Simulation summary

We ran transition-state theory on r2SCAN+rVV10 on the reaction [C7H17NO2Si]H* + MoCl5 → [C7H17NO2Si]MoCl4* + HCl at a full inhibitor layer of (3-aminopropyl)triethoxysilane (bound by APTES + H* → SiC7H18NO2* + C2H6O; 1.4 per nm²) on OH-terminated amorphous SiO2 (4.1 OH nm⁻²) (10 Pa gas pressure, 1.45 nm² cell) (remark: not checked against measurements; an unconfirmed saddle; one patch of a glass that a learned potential made; the separated products may be too high; the slab has a lower form; with estimated vibrations) and found that its log10 of the site-normalized net reaction rate in s⁻¹ at 250 °C, with competing channels neglected is 2.2, its log10 of the site-normalized net reaction rate in s⁻¹ at 400 °C, with competing channels neglected is 1.7 and its log10 of the site-normalized net reaction rate in s⁻¹ at 550 °C, with competing channels neglected is 1.5.

When the reaction O-H* + Ru(EtCp)(dmpd) → O-Ru(EtCp)* + Hdmpd (Ru(EtCp)(dmpd) = (2,4-dimethylpentadienyl)(ethylcyclopentadienyl)ruthenium) on OH-terminated amorphous TiO2 (4.1 OH nm⁻²) (cell footprint 1.46 nm²) is calculated with r2SCAN+rVV10 (remark: not checked against measurements; one patch of a glass that a learned potential made), the final-state energy with products adsorbed, relative to reactants at infinite separation is -1.35 eV, the ΔEr for non-interacting reactants going to non-interacting products is 0.59 eV and the energy required to desorb the gaseous product is 1.94 eV.

We ran r2SCAN with half a core hole on an O atom (of a hydroxyl; neighbours In at 2.14 Å (which has 6 O), Zn at 2.21 Å (6 O); H at 0.981 Å; 0.98 Å from the defect) at interstitial H (charge +1; as a hydroxyl; nearest metals Zn at 2.5 Å, Zn at 2.5 Å, In at 2.6 Å, In at 2.8 Å and In at 3.1 Å) in amorphous InGaZnO4 (a-InGaZnO4) (smeared by 1 eV, energy axis anchored to the peak position measured for ZnO) (remark: such values missed their lab check; a learned potential made the glass; includes a lasting rearrangement of the glass) and found that its O K-edge absorption onset at a cross section of 0.25 Mb is 532.25 eV, its center of gravity of the O K-edge absorption from 528 to 548 eV is 539.52 eV, its O K-edge XAS peak position (1st of 3 peaks) is 533.5 eV, its O K-edge absorption peak energy (2nd of 3 peaks) is 535.8 eV and its energy of the 3rd of 3 peaks in the O K-edge XAS spectrum is 539.2 eV.

When one N2 molecule in organosilica glass (SiCOH) with equimolar CH3 and Si (model composition Si22C22O33H66) (at the limiting aperture of a single model cell, centered 1.95 Å from the closest atom of the undeformed glass, with a nearest contact of 2.54 Å from diffusant N to network H) is calculated with r2SCAN on r2SCAN+rVV10 geometries (remark: not checked against measurements; the glass is a bond-switching model; the top is approximate, as no saddle converged), the activation energy of permeability (peak of the lowest-barrier path across the glass, gas-phase reference) is 0.27 eV and the migration barrier from the lowest-energy site to the highest saddle point on the most favorable path through the glass is 0.28 eV.

When [Zr(OH)(H2O)6]3+ in water (pentagonal-bipyramidal geometry, singlet state) is calculated with ωB97M-V/SMD//B3LYP-D4 with 12 explicit outer waters (remark: a structure keeps a stray imaginary mode), the avg. total IAO charge on outer H₂O is 0.97 e.

When the Te–Bi pair (neutral atoms, isolated) (lowest-lying state found, unrestricted orbitals) is calculated with scalar-relativistic Hartree-Fock (remark: unlike r2SCAN's), the twice the total spin projection (2S_z) at 0.6 Å is 3, the twice the total spin projection (2S_z) at 0.7 Å is 3 and the twice the total spin projection (2S_z) at 0.8 Å is 5.

We ran LDA on r2SCAN+rVV10 geometries on a short-circuited CoAl(110)/Hf0.5Zr0.5O2(001)/CoAl(110) capacitor with a ferroelectric Pca2_1 film (8 cation planes thick, ordered alloy, CsCl-type CoAl strained to fit the film, abrupt single-domain model, polarization counted from cubic fluorite, polarized from bottom to top, with one O moved from the film's outermost layer into the electrode at the top interface, one per 79 Å², neutral cell) (remark: not checked against measurements; the electrode is strained by up to 6.9%; an unfinished lab check has two electrodes in the wrong order) and found that its O transfer energy from the film into the electrode is 2.52 eV.

When the band of the bend of SiH bonded to Ge and two Si (2 modes per cell) at the reacting site after the step GeH4(g) → GeH3* + H* (at the two atoms of one dimer (bare Si and bare Ge)) on otherwise H-covered Si(001)-2×1 (2.4 nm² cell) is calculated with DFT (PBEsol) (remark: not checked against measurements; the product may have lower forms), the per-cell infrared absorption intensity for light polarized normal to the surface is 0.4 km/mol.

We ran RPBE//rev-vdW-DF2 on CH3C(CH)NC adsorbed on the Ni(111) surface (remark: the same calculation in rev-vdW-DF2 missed its lab check) and found that its ΔE_form with CH4, NH3 and H2 gases as the energy reference is 6.32 eV.

We ran ωB97M-V//PBE0-D3(BJ) on the gas-phase reaction TeH(hmds) → Te + SiMe3(NHSiMe3) (hmds: bis(trimethylsilyl)amido) (remark: not checked against measurements; spin-orbit coupling is treated only roughly) and found that its ΔH_298K for the reaction is 41.3 kJ mol⁻¹, its ΔG_rxn at 298 K and 1 bar is 2 kJ mol⁻¹, its ΔG_rxn at 500 K and 1 bar is -26 kJ mol⁻¹ and its ΔG_rxn at 700 K and 1 bar is -53 kJ mol⁻¹.

When rutile-type TiO2 with 1 substitutional Ca on the Ti sublattice and 1 vacancy on the O sublattice per 12-formula-unit cell (zero-stress geometry in Pm, lowest-energy atomic arrangement found, directions of the perfect rutile cell, taking a ≤ b) is calculated with PBEsol on r2SCAN+rVV10 geometries (remark: not checked against measurements; the rutile cell is partly reconstructed; the rutile cell can't hold a distortion that may lower it), the average Born effective charge of O along the a axis is -2.82 e, the bb component of the Born effective charge tensor averaged over O sites is -2.82 e and the mean oxygen Born dynamical charge along c is -3.34 e.

We ran transition-state theory on r2SCAN+rVV10 on the reaction Si-H + HF → Si-F + H2 of one molecule with one Si-H bond in hydrogenated amorphous silicon, with 10% H (modelled as H12Si108) (at one 1.5 Å bond picked as typical, with the attacked Si bonded to H at 1.50, Si at 2.35, Si at 2.36 and Si at 2.36 Å, and the leaving H to 1 Si) (remark: not checked against measurements; a learned potential made the glass; no tunnelling or back reaction) and found that its log10 of the attempt frequency in s⁻¹ at 25 °C, including the zero-point energy factor is 13.2, its log10 of the first-order rate constant in s⁻¹ at 400 °C for a molecule adjacent to the bond is 0.8, its log10 of the attempt frequency in s⁻¹ at 400 °C, including the zero-point energy factor is 12.6, its log10 of the first-order rate constant in s⁻¹ at 900 °C for a molecule adjacent to the bond is 5.6 and its log10 of the attempt frequency in s⁻¹ at 900 °C, including the zero-point energy factor is 12.4.